DFT results

Y12Pb2As7Sb7 in R-3, far pair
functional: r2SCAN+SOC
remark: doubtful: it includes the strain energy of another functional's geometry
interaction energy of the pair (negative for attraction): 0.040 eV

Ga2Al9InP6Sb6 in No. 6, widely separated impurity pair
functional: LDA
remark: doubtful: it includes the strain energy of another functional's geometry
interaction energy of the pair (negative for attraction): 0.012 eV

Bi6O3GeS5 in Cm, far pair
functional: rVV10
remark: doubtful: the reference from which the result counts may be unsound
interaction energy of the pair (negative for attraction): -0.972 eV

MnCd7As16 in No. 5, widely separated impurity pair
functional: PET-OMat-S (machine-learned potential)
interaction energy of the pair (negative for attraction): -0.016 eV

Rh15Ir2Pt19 in Cm, middle pair
functional: r2SCAN+SOC
remark: doubtful: it includes the strain energy of another functional's geometry
interaction energy of the pair (negative for attraction): -0.002 eV

In6Ga6PN9As2 in P3m1, far pair
functional: BEEF-vdW
remark: doubtful: it includes the strain energy of another functional's geometry
interaction energy of the pair (negative for attraction): 0.312 eV

Cd4AlZn7S12 in No. 156, middle pair
functional: r2SCAN+D3(BJ)
remark: doubtful: the reference from which the result counts may be unsound
interaction energy of the pair (negative for attraction): 0.097 eV

Sb12P2Se14Te7 in No. 1, middle pair
functional: HSE06+D3(BJ)
remark: doubtful: it includes the strain energy of another functional's geometry
interaction energy of the pair (negative for attraction): 0.027 eV

Ti4Nb4Mo7Pb in No. 74, widely separated impurity pair
functional: HSE06
remark: doubtful: it includes the strain energy of another functional's geometry
interaction energy of the pair (negative for attraction): 0.678 eV

ordered TiTa0.5Nb0.5Al5Hg in No. 99, middle pair
functional: PET-MAD-S 1.6 (machine-learned potential)
interaction energy of the pair (negative for attraction): -0.577 eV

La3Co3Ni3As5P in No. 3, widely separated impurity pair
functional: LDA
remark: doubtful: it includes the strain energy of another functional's geometry
interaction energy of the pair (negative for attraction): 0.164 eV

GaSn7Si6Ge10 in P1, close pair
functional: LDA
remark: doubtful: it includes the strain energy of another functional's geometry
interaction energy of the pair (negative for attraction): 0.225 eV

Fr5RbH2Cl4 in No. 8, middle pair
functional: PBEsol
remark: doubtful: the reference from which the result counts may be unsound
interaction energy of the pair (negative for attraction): -0.068 eV

Mg7PTe8 in No. 42, short dopant–dopant distance
functional: TPSS
remark: doubtful: it includes the strain energy of another functional's geometry
interaction energy of the pair (negative for attraction): -0.985 eV

Pt7SbS8 in P1, far pair
functional: GFN1-xTB (tight binding)
interaction energy of the pair (negative for attraction): 0.157 eV

Ta5MoMn2Ga4C4 in No. 8, short dopant–dopant distance
functional: PBEsol
remark: doubtful: the reference from which the result counts may be unsound
interaction energy of the pair (negative for attraction): -0.073 eV

Ge2MgSb7Te14 in No. 156, middle pair
functional: rVV10
remark: doubtful: the reference from which the result counts may be unsound
interaction energy of the pair (negative for attraction): 0.086 eV

WSi5C5N in P1, close pair
functional: SevenNet-l3i5 (machine-learned potential)
remark: doubtful: the cell, or its vacuum, may be too small for this result
interaction energy of the pair (negative for attraction): 0.060 eV

Ta8VN9 in No. 160, widely separated impurity pair
functional: SG4
remark: doubtful: it includes the strain energy of another functional's geometry
interaction energy of the pair (negative for attraction): -0.030 eV

Ga9Al6P3As10Te2 in No. 1, widely separated impurity pair
functional: r2SCAN
remark: doubtful: the reference from which the result counts may be unsound
interaction energy of the pair (negative for attraction): -0.028 eV

Sr4CaB3PN5 in No. 6, widely separated impurity pair
functional: PBEsol
remark: doubtful: the cells may differ in a second way, such as a distortion that only some of them made, so their differences needn't come from the stated change
interaction energy of the pair (negative for attraction): -1.366 eV

Sc11Ti2Cu13O26 in P1, far pair
functional: r2SCAN+D3(BJ)-ATM
remark: doubtful: it includes the strain energy of another functional's geometry
interaction energy of the pair (negative for attraction): -0.576 eV

Nb2Sn4S6Se5Cl in No. 8, short dopant–dopant distance
functional: PET-MAD-S 1.6 (machine-learned potential)
remark: doubtful: it includes the strain energy of another functional's geometry
interaction energy of the pair (negative for attraction): 0.099 eV

LaZr7Si4 in No. 71, short dopant–dopant distance
functional: rev-vdW-DF2
remark: doubtful: it includes the strain energy of another functional's geometry
interaction energy of the pair (negative for attraction): -0.186 eV

Ga12Al9Ge2P19 in No. 1, middle pair
functional: r2SCAN
remark: doubtful
interaction energy of the pair (negative for attraction): 0.179 eV

Cd4Zn4SeO7 in No. 160, widely separated impurity pair
functional: PBEsol
interaction energy of the pair (negative for attraction): -0.796 eV

ReSi5N8 in No. 1, short dopant–dopant distance
functional: r2SCAN+rVV10
remark: doubtful: the reference from which the result counts may be unsound
interaction energy of the pair (negative for attraction): -1.526 eV

SnBGe10 in P1, middle pair
functional: PBEsol
remark: doubtful
interaction energy of the pair (negative for attraction): 0.114 eV

ordered In0.125Al0.125Ga0.75Sb in No. 42, widely separated impurity pair
functional: r2SCAN
interaction energy of the pair (negative for attraction): -0.001 eV

Ir14PtAl3 in No. 65, middle pair
functional: SG4
remark: doubtful: it includes the strain energy of another functional's geometry
interaction energy of the pair (negative for attraction): -0.006 eV

AlGe9Si2 in No. 2, widely separated impurity pair
functional: mBEEF
remark: doubtful: it includes the strain energy of another functional's geometry
interaction energy of the pair (negative for attraction): 0.030 eV

Sn6GaGe8C3 in No. 1, widely separated impurity pair
functional: LDA
remark: doubtful: it includes the strain energy of another functional's geometry
interaction energy of the pair (negative for attraction): -0.073 eV